Relaxed structures from a DFT study of these cases:
- B on Si's site with added H near the interface of SiO2 on Si(001) (model 3)
- B on Si's site near the interface of SiO2 on Si(001) (model 3)

They can include metastable forms and reference structures, such as a clean host or a free molecule. Learned potentials proposed many of the starting structures, and made any amorphous part.

A periodic cell (BH6O69Si132, net moment 1 μB), relaxed in r2SCAN:
208
Lattice="10.8886 0 0 0 10.8886 0 0.5359 0.1607 30.0152" pbc="T T T"
O 2.819 8.196 0.142
O 8.329 2.71 0.236
Si 1.669 7.109 0.613
Si 3.938 9.317 0.615
Si 1.283 1.273 0.699
Si 4.389 4.094 0.65
Si 7.451 7.372 0.745
Si 9.143 9.084 0.726
Si 7.257 1.572 0.77
Si 9.446 3.764 0.843
Si 2.814 5.408 1.845
Si 8.324 5.518 1.945
Si 5.58 8.205 1.92
Si 2.836 0.038 1.951
Si 0.092 8.209 1.96
Si 5.679 2.767 2.054
Si 8.305 10.838 2.071
Si 0.05 2.6 2.173
Si 4.221 6.764 3.241
Si 4.227 1.384 3.312
Si 1.483 4.084 3.306
Si 1.455 9.575 3.325
Si 6.986 4.17 3.379
Si 9.711 6.789 3.354
Si 6.839 9.565 3.379
Si 9.627 1.253 3.503
Si 2.848 8.155 4.606
Si 5.529 0.037 4.736
Si 2.854 2.74 4.667
Si 8.29 2.735 4.73
Si 0.155 5.43 4.71
Si 5.557 5.473 4.695
Si 8.271 8.165 4.657
Si 0.142 10.842 4.798
Si 4.205 4.101 6.04
Si 1.511 6.817 6.028
Si 4.168 9.519 6.027
Si 1.498 1.381 6.058
Si 6.907 1.393 6.074
Si 9.674 4.074 6.065
Si 6.923 6.827 6.051
Si 9.617 9.49 6.074
Si 0.132 2.717 7.425
Si 5.554 2.752 7.411
Si 8.29 5.441 7.387
Si 2.854 5.462 7.403
Si 11.002 8.141 7.393
Si 5.548 8.19 7.397
Si 2.831 10.888 7.397
Si 8.272 10.895 7.407
Si 4.188 1.381 8.734
Si 1.448 9.532 8.738
Si 9.639 1.356 8.772
Si 1.498 4.087 8.756
Si 6.935 4.096 8.762
Si 4.202 6.83 8.774
Si 9.654 6.782 8.751
Si 6.894 9.553 8.767
Si 2.855 2.73 10.114
Si 8.279 2.721 10.127
Si 11.017 5.422 10.104
Si 5.582 5.463 10.108
Si 2.803 8.196 10.107
Si 8.271 8.152 10.068
Si 5.526 10.941 10.103
Si 10.998 10.878 10.12
Si 9.613 9.492 11.432
Si 4.131 9.613 11.443
Si 1.491 1.361 11.457
Si 6.869 1.397 11.486
Si 4.232 4.098 11.461
Si 9.673 4.065 11.471
Si 1.474 6.787 11.458
Si 6.938 6.817 11.472
Si 5.514 8.243 12.701
Si 8.208 10.837 12.742
Si 11.05 2.706 12.817
Si 8.317 5.424 12.817
Si 2.9 5.472 12.802
Si 10.933 8.091 12.786
Si 5.56 2.795 12.9
Si 2.805 10.942 12.898
Si 9.579 1.31 14.02
Si 1.558 4.101 14.147
Si 4.269 6.896 14.119
Si 1.389 9.452 14.099
Si 6.834 9.515 14.133
Si 9.6 6.778 14.244
Si 4.175 1.464 14.283
Si 6.948 4.181 14.26
Si 10.694 10.621 15.35
Si 8.342 2.675 15.46
Si 11.077 5.403 15.516
Si 5.973 5.991 15.525
Si 7.848 7.842 15.483
Si 2.794 8.165 15.463
Si 5.55 10.943 15.542
Si 3.095 3.086 15.666
O 0.794 0.616 16.322
Si 10.083 3.643 16.691
Si 7.202 1.156 16.849
Si 4.358 4.808 16.827
Si 1.761 6.568 16.849
Si 9.059 9.498 16.771
Si 4.065 9.604 16.775
O 2.307 2.543 17.041
Si 0.776 1.983 17.188
O 8.157 10.774 17.325
O 3.061 5.687 17.368
H 3.208 10.494 17.608
H 9.651 4.043 18.045
O 5.054 4.086 18.109
O 9.862 8.913 18.07
O 6.744 2.028 18.157
O 0.965 7.138 18.158
Si 5.562 8.766 18.333
O 0.353 1.486 18.658
B 6.476 7.183 18.801
Si 6.294 3.403 18.896
O 9.38 6.44 18.866
Si 10.481 7.635 18.861
O 7.529 4.445 19.055
O 5.696 10.106 19.263
Si 7.909 6.002 19.456
O 5.081 7.447 19.538
Si 10.863 1.315 20.198
O 10.902 8.149 20.342
O 5.743 3.006 20.356
O 9.257 1.228 20.492
O 0.597 10.781 20.695
Si 5.551 10.461 20.832
O 0.564 2.612 20.928
O 4.488 0.753 21.055
O 3.191 2.99 21.079
O 8.133 6.044 21.082
Si 4.758 7.57 21.172
Si 4.637 2.345 21.324
Si 10.816 9.438 21.315
O 3.217 7.155 21.4
O 6.963 10.985 21.381
O 1.58 4.986 21.512
Si 8.531 0.304 21.619
O 5.035 9.109 21.58
O 9.245 9.738 21.604
Si 1.743 3.365 21.709
O 5.727 6.567 21.953
Si 2.432 6.08 22.336
Si 7.189 6 22.38
O 0.68 9.152 22.706
O 5.177 2.574 22.831
O 7.076 4.467 22.877
O 8.723 1.001 23.06
O 3.564 5.25 23.147
O 1.572 2.866 23.228
O 1.521 6.812 23.437
O 7.726 6.96 23.561
Si 6.191 3.433 23.748
H 2.025 3.318 23.948
Si 0.717 8.117 23.938
O 10.125 7.669 24.351
Si 8.113 1.15 24.542
O 7.123 2.427 24.594
Si 3.938 5.114 24.705
O 5.324 4.308 24.795
Si 8.684 7.183 24.842
O 7.3 10.68 24.924
O 1.436 8.788 25.202
O 2.718 4.246 25.338
O 4.077 6.573 25.36
O 9.355 1.418 25.54
O 8.802 5.748 25.589
O 5.535 8.771 25.748
O 8.082 8.317 25.84
H 2.918 10.689 25.947
Si 6.974 9.495 25.983
O 0.757 2.697 26.198
Si 2.204 9.504 26.431
Si 4.58 7.656 26.451
Si 2.035 3.573 26.642
Si 10.167 2.211 26.682
O 3.282 8.429 27.034
O 9.351 3.56 27.073
Si 8.984 5.141 27.074
O 3.13 2.613 27.331
O 5.289 4.151 27.461
O 6.965 10.187 27.451
O 1.652 4.787 27.623
O 5.399 6.828 27.588
O 1.127 9.956 27.554
O 5.379 1.44 27.737
O 10.18 5.999 27.777
O 10.368 1.161 27.902
O 7.602 5.342 27.873
Si 4.572 2.808 28.03
Si 6.021 5.436 28.144
Si 6.158 0.231 28.496
Si 0.601 5.516 28.602
Si 11.041 10.734 28.581
O 9.93 9.699 29.159
O 1.386 6.737 29.301
H 7.697 7.31 29.326
O 5.096 10.185 29.286
O 7.208 0.936 29.489
O 4.403 3.089 29.618
H 2.311 2.359 29.691
O 10.97 4.42 29.658
O 5.764 5.344 29.747
O 0.953 0.293 29.909

A periodic cell (BH6O69Si132, net moment 1 μB), relaxed in r2SCAN:
208
Lattice="10.8886 0 0 0 10.8886 0 0.5359 0.1607 30.0152" pbc="T T T"
O 2.807 8.203 0.145
O 8.312 2.712 0.24
Si 4.41 4.115 0.607
Si 1.651 7.108 0.589
Si 3.934 9.322 0.609
Si 1.291 1.303 0.699
Si 9.145 9.119 0.737
Si 7.245 1.564 0.761
Si 9.425 3.789 0.814
Si 7.453 7.394 0.765
Si 2.821 5.417 1.835
Si 5.575 8.22 1.944
Si 2.829 0.046 1.961
Si 8.319 5.531 1.969
Si 0.091 8.218 1.968
Si 5.673 2.781 2.051
Si 8.297 10.855 2.101
Si 10.926 2.628 2.163
Si 4.222 1.399 3.328
Si 1.484 4.098 3.315
Si 4.215 6.774 3.262
Si 1.454 9.582 3.345
Si 6.975 4.177 3.401
Si 9.709 6.804 3.381
Si 6.836 9.577 3.415
Si 9.625 1.285 3.519
Si 2.848 8.167 4.645
Si 2.848 2.751 4.7
Si 0.159 5.444 4.742
Si 5.551 5.482 4.735
Si 8.273 8.179 4.707
Si 5.525 0.055 4.774
Si 8.285 2.753 4.771
Si 0.14 10.862 4.823
Si 1.494 1.393 6.106
Si 6.905 1.409 6.123
Si 4.197 4.111 6.09
Si 9.672 4.094 6.112
Si 1.51 6.831 6.077
Si 6.917 6.84 6.104
Si 4.165 9.536 6.077
Si 9.622 9.514 6.124
Si 11.016 2.733 7.489
Si 5.553 2.762 7.478
Si 2.85 5.474 7.469
Si 8.29 5.456 7.456
Si 5.544 8.206 7.465
Si 11.011 8.159 7.458
Si 2.829 10.901 7.465
Si 8.274 10.915 7.474
Si 4.185 1.395 8.814
Si 1.487 4.106 8.833
Si 6.926 4.114 8.84
Si 9.652 6.808 8.824
Si 1.454 9.546 8.824
Si 6.893 9.576 8.838
Si 9.632 1.383 8.855
Si 4.195 6.843 8.851
Si 5.533 0.068 10.202
Si 8.269 2.747 10.234
Si 2.859 2.755 10.2
Si 11.011 5.444 10.2
Si 5.578 5.479 10.206
Si 2.811 8.204 10.214
Si 8.267 8.174 10.153
Si 10.992 10.891 10.207
Si 1.487 1.384 11.532
Si 9.593 9.519 11.533
Si 6.854 1.431 11.609
Si 4.224 4.123 11.575
Si 9.633 4.127 11.587
Si 1.465 6.804 11.575
Si 6.933 6.844 11.57
Si 4.165 9.608 11.559
Si 11.032 2.731 12.884
Si 2.907 5.498 12.942
Si 10.895 8.098 12.897
Si 5.555 8.245 12.87
Si 8.181 10.844 12.873
Si 5.553 2.837 13.05
Si 8.284 5.49 12.983
Si 2.821 10.956 12.966
Si 9.547 1.367 14.094
Si 1.391 9.469 14.138
Si 1.512 4.116 14.232
Si 4.29 6.918 14.301
Si 6.862 9.515 14.343
Si 4.174 1.449 14.393
Si 9.557 6.849 14.438
Si 6.909 4.269 14.454
Si 10.815 10.755 15.388
Si 2.787 8.23 15.549
Si 8.343 2.735 15.563
Si 11.041 5.417 15.615
Si 3.021 3.037 15.731
Si 5.53 10.927 15.7
Si 5.84 5.952 15.871
Si 8.045 8.092 15.868
O 1.01 0.851 16.128
Si 10.091 3.661 16.828
Si 7.217 1.194 16.925
Si 4.181 4.716 16.881
Si 1.73 6.609 16.889
Si 9.303 9.752 16.938
Si 4.052 9.581 16.95
Si 0.812 2.014 17.241
O 2.325 2.624 17.207
B 6.861 7.161 17.311
O 2.941 5.645 17.431
O 8.316 10.969 17.431
H 3.185 10.463 17.786
O 4.883 3.966 18.135
O 6.701 2.035 18.22
H 9.704 4.031 18.204
O 0.998 7.249 18.188
Si 5.54 8.37 18.285
O 9.984 9.098 18.274
O 11.219 1.235 18.568
O 7.439 4.557 18.712
Si 6.25 3.466 18.833
O 9.423 6.527 18.796
Si 7.812 6.158 18.905
Si 10.529 7.703 18.928
O 6.099 9.695 19.159
O 4.83 7.421 19.453
Si 10.916 1.177 20.147
O 5.84 3.211 20.36
O 10.962 8.05 20.45
O 9.321 1.097 20.474
O 7.588 6.364 20.549
O 4.776 0.798 20.59
Si 5.683 10.345 20.594
O 0.693 10.692 20.708
O 0.655 2.516 20.762
O 3.265 2.868 21.002
Si 4.551 7.641 21.038
Si 4.765 2.317 21.166
O 7.04 10.782 21.342
O 1.606 4.885 21.397
O 3.029 7.194 21.378
O 4.832 9.205 21.386
Si 10.925 9.371 21.385
Si 8.585 0.187 21.609
Si 1.809 3.269 21.592
O 9.361 9.661 21.691
O 5.507 6.741 21.981
Si 7.003 6.136 22.05
Si 2.352 6.026 22.267
O 6.972 4.58 22.548
O 5.276 2.474 22.704
O 0.822 9.113 22.764
O 8.728 0.943 23.022
O 1.597 2.778 23.114
O 3.508 5.225 23.073
O 7.786 6.948 23.231
O 1.387 6.653 23.399
Si 6.233 3.505 23.522
H 2.052 3.225 23.834
Si 0.699 8.011 23.933
O 10.059 7.688 24.249
O 7.258 2.605 24.394
Si 8.098 1.225 24.47
O 5.358 4.333 24.612
Si 3.953 5.115 24.61
Si 8.585 7.202 24.615
O 7.17 10.844 24.921
O 2.775 4.229 25.307
O 4.089 6.57 25.29
O 1.383 8.569 25.271
O 9.34 1.437 25.489
O 8.677 5.814 25.474
O 7.944 8.374 25.554
O 5.436 8.843 25.714
H 2.831 10.57 25.842
Si 6.889 9.562 25.881
O 0.778 2.703 26.144
Si 4.558 7.653 26.398
Si 2.151 9.406 26.418
Si 10.171 2.24 26.608
Si 2.059 3.575 26.598
O 9.363 3.613 26.947
Si 8.972 5.193 26.941
O 3.257 8.373 27.049
O 3.143 2.615 27.317
O 5.326 4.139 27.399
O 6.954 10.156 27.405
O 5.419 6.826 27.509
O 1.095 9.935 27.535
O 1.655 4.774 27.599
O 10.205 6.029 27.625
O 5.397 1.429 27.72
O 10.367 1.192 27.843
O 7.63 5.367 27.825
Si 4.597 2.807 27.988
Si 6.043 5.44 28.077
Si 6.173 0.208 28.467
Si 0.576 5.534 28.526
Si 11.037 10.773 28.545
O 9.925 9.765 29.181
O 1.36 6.735 29.28
H 7.699 7.313 29.348
O 5.111 10.176 29.284
O 7.22 0.907 29.479
O 4.444 3.101 29.58
O 10.878 4.471 29.589
O 5.772 5.357 29.685
O 0.986 0.357 29.845
H 2.361 2.429 29.751

A periodic cell (BH6O69Si132, charge +1), relaxed in r2SCAN:
208
Lattice="10.8886 0 0 0 10.8886 0 0.5359 0.1607 30.0152" pbc="T T T"
O 8.321 2.711 0.243
O 2.817 8.194 0.155
Si 4.383 4.108 0.626
Si 1.662 7.107 0.612
Si 3.938 9.314 0.63
Si 1.296 1.27 0.706
Si 9.142 9.1 0.739
Si 7.249 1.57 0.77
Si 9.44 3.777 0.827
Si 7.453 7.38 0.767
Si 2.813 5.409 1.852
Si 5.579 8.206 1.946
Si 2.837 0.033 1.975
Si 5.667 2.772 2.049
Si 8.324 5.519 1.964
Si 0.089 8.209 1.971
Si 8.296 10.845 2.09
Si 0.048 2.608 2.163
Si 4.228 1.385 3.332
Si 1.482 4.08 3.32
Si 4.218 6.76 3.262
Si 1.455 9.568 3.348
Si 6.977 4.164 3.392
Si 9.711 6.789 3.377
Si 6.84 9.565 3.409
Si 9.629 1.265 3.511
Si 2.847 8.148 4.636
Si 2.85 2.735 4.693
Si 0.155 5.426 4.736
Si 5.552 5.466 4.722
Si 8.274 8.164 4.692
Si 5.529 0.036 4.768
Si 8.285 2.734 4.751
Si 0.138 10.846 4.815
Si 1.495 1.372 6.092
Si 6.911 1.39 6.11
Si 4.202 4.091 6.076
Si 9.67 4.07 6.098
Si 1.512 6.809 6.065
Si 6.921 6.819 6.083
Si 4.17 9.509 6.065
Si 9.623 9.494 6.109
Si 8.285 5.434 7.428
Si 2.851 5.451 7.449
Si 11.009 8.139 7.434
Si 5.55 8.175 7.445
Si 2.829 10.875 7.439
Si 5.552 2.742 7.454
Si 11.015 2.71 7.467
Si 8.277 10.893 7.453
Si 4.188 1.363 8.78
Si 9.64 1.353 8.834
Si 1.492 4.074 8.807
Si 6.927 4.088 8.813
Si 4.204 6.808 8.832
Si 9.652 6.781 8.789
Si 1.46 9.517 8.799
Si 6.903 9.544 8.812
Si 8.279 8.147 10.125
Si 2.854 2.71 10.165
Si 8.266 2.721 10.194
Si 5.575 5.437 10.186
Si 11.006 5.422 10.152
Si 2.821 8.177 10.181
Si 5.529 10.92 10.158
Si 11.005 10.866 10.181
Si 1.504 1.341 11.521
Si 4.225 4.052 11.545
Si 9.655 4.084 11.535
Si 1.475 6.763 11.52
Si 6.937 6.814 11.528
Si 9.624 9.482 11.503
Si 4.168 9.583 11.528
Si 6.857 1.381 11.552
Si 11.036 2.705 12.845
Si 5.555 8.213 12.828
Si 8.205 10.829 12.808
Si 2.876 5.423 12.877
Si 8.292 5.454 12.909
Si 10.958 8.083 12.863
Si 5.532 2.73 13.013
Si 2.834 10.914 12.966
Si 9.581 1.318 14.052
Si 1.524 4.045 14.218
Si 4.229 6.868 14.182
Si 1.436 9.434 14.173
Si 6.937 4.156 14.319
Si 9.62 6.786 14.329
Si 6.864 9.527 14.257
Si 4.169 1.365 14.441
Si 10.841 10.748 15.376
Si 8.353 2.688 15.504
Si 11.055 5.377 15.581
Si 2.813 8.135 15.572
Si 5.741 5.774 15.659
Si 8.176 8.149 15.698
Si 5.586 10.862 15.749
Si 3.001 2.975 15.756
O 1.013 0.855 16.14
B 6.864 7.059 16.738
Si 10.058 3.653 16.793
Si 7.257 1.197 16.929
Si 4.155 4.647 16.87
Si 1.72 6.54 16.9
Si 9.341 9.778 16.907
Si 4.242 9.331 16.99
O 2.287 2.616 17.248
Si 0.774 2.01 17.25
O 2.959 5.618 17.468
O 8.329 10.957 17.459
H 3.422 10.134 17.954
O 6.787 2.107 18.211
O 4.896 3.987 18.163
H 9.621 4.05 18.151
O 0.951 7.151 18.206
O 10.029 9.113 18.24
O 6.757 7.18 18.282
O 11.135 1.233 18.563
O 7.376 4.686 18.78
O 9.31 6.632 18.78
Si 5.42 8.29 18.808
Si 6.251 3.484 18.856
Si 10.528 7.736 18.922
Si 7.852 6.149 19.238
O 6.102 9.695 19.353
Si 10.893 1.213 20.152
O 5.876 3.215 20.388
O 9.307 1.176 20.542
O 10.925 8.073 20.45
O 4.74 0.834 20.646
O 0.688 2.551 20.707
O 0.654 10.716 20.707
O 7.738 6.358 20.815
Si 5.676 10.421 20.77
O 3.284 2.947 20.997
Si 4.604 7.716 21.05
Si 4.76 2.365 21.202
O 3.088 7.185 21.261
O 1.612 4.931 21.375
Si 10.878 9.403 21.389
O 7.022 10.912 21.477
Si 1.81 3.315 21.572
O 4.836 9.258 21.552
Si 8.594 0.26 21.685
O 9.307 9.696 21.666
O 5.533 6.745 21.946
Si 2.39 6.063 22.228
Si 6.993 6.139 22.263
O 5.26 2.484 22.737
O 6.951 4.579 22.68
O 0.759 9.157 22.773
O 8.796 0.971 23.107
O 1.579 2.809 23.081
O 3.538 5.273 23.057
O 1.446 6.738 23.337
O 7.681 6.995 23.434
Si 6.196 3.475 23.622
H 1.971 3.27 23.832
Si 0.695 8.036 23.934
O 10.067 7.627 24.229
Si 8.11 1.209 24.546
O 7.223 2.563 24.463
Si 3.907 5.127 24.622
O 5.286 4.297 24.672
Si 8.616 7.21 24.75
O 7.199 10.802 24.932
O 2.688 4.264 25.265
O 4.079 6.576 25.295
O 1.37 8.587 25.272
O 9.319 1.432 25.585
O 8.704 5.801 25.552
O 8.047 8.4 25.696
O 5.5 8.795 25.709
H 2.819 10.588 25.82
Si 6.924 9.552 25.94
O 0.757 2.71 26.16
Si 4.573 7.651 26.409
Si 2.155 9.425 26.418
Si 2.037 3.594 26.594
Si 10.173 2.24 26.686
O 9.364 3.608 27.03
Si 8.978 5.186 27.03
O 3.278 8.402 27.029
O 3.151 2.646 27.27
O 5.34 4.14 27.419
O 6.941 10.176 27.437
O 5.412 6.818 27.524
O 1.106 9.942 27.54
O 1.653 4.793 27.594
O 5.37 1.433 27.734
O 10.203 6.038 27.693
O 10.401 1.196 27.909
O 7.625 5.371 27.882
Si 4.583 2.82 27.996
Si 6.035 5.441 28.116
Si 6.152 0.227 28.497
Si 0.593 5.534 28.563
Si 11.048 10.746 28.58
O 9.925 9.731 29.175
O 1.384 6.735 29.294
H 7.691 7.314 29.35
O 5.1 10.184 29.304
O 7.212 0.932 29.482
O 4.397 3.118 29.58
O 10.917 4.45 29.612
H 2.339 2.359 29.706
O 5.747 5.362 29.715
O 0.988 0.286 29.897

A periodic cell (BH6O69Si132, charge +1), relaxed in r2SCAN:
208
Lattice="10.8886 0 0 0 10.8886 0 0.5359 0.1607 30.0152" pbc="T T T"
O 2.808 8.2 0.146
O 8.316 2.708 0.241
Si 4.41 4.112 0.588
Si 1.65 7.105 0.573
Si 3.936 9.32 0.596
Si 1.289 1.294 0.68
Si 7.246 1.56 0.746
Si 9.142 9.114 0.719
Si 9.431 3.787 0.802
Si 7.452 7.385 0.75
Si 2.825 5.415 1.831
Si 5.578 8.215 1.937
Si 2.83 0.044 1.953
Si 5.671 2.777 2.043
Si 8.319 5.527 1.964
Si 0.088 8.217 1.961
Si 8.299 10.85 2.095
Si 0.048 2.626 2.154
Si 4.223 1.394 3.317
Si 1.488 4.096 3.305
Si 4.216 6.771 3.25
Si 1.456 9.579 3.331
Si 6.974 4.172 3.388
Si 9.71 6.801 3.371
Si 6.838 9.572 3.406
Si 9.628 1.285 3.502
Si 2.85 8.164 4.644
Si 2.852 2.747 4.697
Si 0.163 5.441 4.737
Si 5.554 5.481 4.732
Si 8.276 8.175 4.706
Si 5.527 0.052 4.769
Si 8.287 2.75 4.767
Si 0.142 10.858 4.817
Si 1.495 1.389 6.096
Si 6.907 1.405 6.115
Si 4.2 4.108 6.081
Si 9.674 4.093 6.103
Si 1.512 6.827 6.069
Si 6.918 6.838 6.098
Si 4.168 9.534 6.07
Si 9.626 9.512 6.117
Si 11.018 2.73 7.49
Si 5.558 2.759 7.479
Si 2.854 5.47 7.47
Si 8.293 5.453 7.457
Si 5.546 8.203 7.468
Si 11.017 8.155 7.46
Si 2.832 10.898 7.466
Si 8.277 10.912 7.475
Si 4.186 1.394 8.809
Si 1.489 4.104 8.828
Si 6.926 4.113 8.836
Si 4.196 6.84 8.848
Si 9.653 6.807 8.82
Si 1.458 9.544 8.822
Si 6.895 9.575 8.835
Si 9.633 1.382 8.851
Si 5.536 0.066 10.209
Si 8.271 2.746 10.242
Si 2.863 2.752 10.207
Si 11.013 5.442 10.206
Si 5.58 5.477 10.214
Si 2.816 8.2 10.224
Si 8.271 8.171 10.16
Si 10.995 10.889 10.212
Si 1.486 1.386 11.531
Si 9.594 9.522 11.535
Si 6.85 1.436 11.61
Si 4.223 4.123 11.578
Si 9.632 4.129 11.588
Si 1.464 6.803 11.577
Si 6.933 6.845 11.572
Si 4.166 9.61 11.561
Si 11.035 2.731 12.899
Si 10.897 8.098 12.91
Si 5.559 8.243 12.888
Si 8.182 10.847 12.88
Si 2.905 5.496 12.956
Si 8.284 5.491 13
Si 2.823 10.955 12.977
Si 5.551 2.838 13.066
Si 9.542 1.374 14.097
Si 1.388 9.479 14.144
Si 1.507 4.116 14.242
Si 4.283 6.917 14.307
Si 6.866 9.523 14.349
Si 4.161 1.454 14.4
Si 9.555 6.855 14.446
Si 6.904 4.274 14.462
Si 10.814 10.762 15.406
Si 8.345 2.739 15.578
Si 11.039 5.42 15.634
Si 2.783 8.229 15.565
Si 5.533 10.934 15.712
Si 3.021 3.044 15.756
Si 5.827 5.951 15.898
Si 8.058 8.112 15.896
O 1.008 0.888 16.102
Si 7.218 1.202 16.941
Si 10.084 3.67 16.851
Si 4.175 4.717 16.904
Si 1.724 6.613 16.912
Si 4.055 9.587 16.949
Si 9.312 9.767 16.959
O 2.318 2.63 17.224
Si 0.807 2.016 17.254
B 6.86 7.165 17.288
O 2.933 5.649 17.448
O 8.315 10.979 17.444
H 3.195 10.454 17.807
O 6.697 2.046 18.227
O 4.87 3.965 18.158
H 9.697 4.042 18.226
O 0.989 7.258 18.201
Si 5.547 8.368 18.297
O 9.988 9.114 18.297
O 11.208 1.204 18.554
O 7.428 4.571 18.702
Si 6.244 3.474 18.847
O 9.41 6.543 18.79
Si 7.804 6.167 18.913
Si 10.522 7.714 18.947
O 6.093 9.7 19.152
O 4.831 7.421 19.453
Si 10.922 1.166 20.143
O 5.852 3.217 20.375
O 9.328 1.094 20.475
O 10.952 8.047 20.469
O 4.786 0.804 20.593
O 7.58 6.371 20.55
Si 5.685 10.348 20.598
O 0.674 2.514 20.724
O 0.701 10.686 20.71
O 3.275 2.873 21.007
Si 4.546 7.642 21.042
Si 4.772 2.32 21.178
O 7.051 10.77 21.334
O 1.606 4.884 21.382
O 3.025 7.195 21.371
O 4.83 9.207 21.381
Si 10.933 9.373 21.402
Si 8.591 0.191 21.616
Si 1.81 3.269 21.578
O 9.373 9.671 21.718
O 5.502 6.742 21.982
Si 6.998 6.139 22.056
Si 2.348 6.023 22.259
O 6.973 4.584 22.553
O 5.284 2.471 22.714
O 0.84 9.114 22.775
O 8.715 0.966 23.018
O 1.577 2.775 23.095
O 3.507 5.224 23.064
O 7.784 6.955 23.23
O 1.385 6.645 23.394
Si 6.235 3.51 23.531
H 2.033 3.218 23.818
Si 0.704 8.004 23.936
O 10.06 7.688 24.243
O 7.257 2.615 24.413
Si 8.091 1.231 24.471
O 5.356 4.343 24.613
Si 3.947 5.117 24.602
Si 8.587 7.204 24.611
O 7.166 10.846 24.915
O 2.771 4.224 25.295
O 4.075 6.57 25.29
O 1.384 8.549 25.282
O 9.335 1.429 25.493
O 8.677 5.814 25.468
O 7.949 8.375 25.553
O 5.438 8.839 25.703
H 2.821 10.569 25.829
Si 6.89 9.56 25.869
O 0.776 2.698 26.137
Si 4.557 7.654 26.39
Si 2.153 9.402 26.414
Si 10.17 2.238 26.602
Si 2.057 3.571 26.584
O 9.366 3.612 26.947
Si 8.971 5.191 26.932
O 3.265 8.381 27.053
O 3.14 2.612 27.309
O 5.326 4.136 27.395
O 6.953 10.151 27.398
O 5.419 6.825 27.503
O 1.1 9.934 27.539
O 1.656 4.769 27.59
O 10.202 6.029 27.622
O 5.397 1.428 27.717
O 10.37 1.195 27.846
O 7.631 5.365 27.822
Si 4.593 2.805 27.976
Si 6.044 5.44 28.064
Si 6.174 0.205 28.453
Si 0.577 5.531 28.51
Si 11.035 10.77 28.536
O 9.919 9.76 29.17
O 1.362 6.732 29.27
H 7.697 7.3 29.336
O 5.114 10.176 29.28
O 7.223 0.902 29.471
O 4.436 3.098 29.572
O 10.884 4.474 29.586
H 2.356 2.411 29.722
O 5.772 5.356 29.678
O 0.97 0.342 29.855
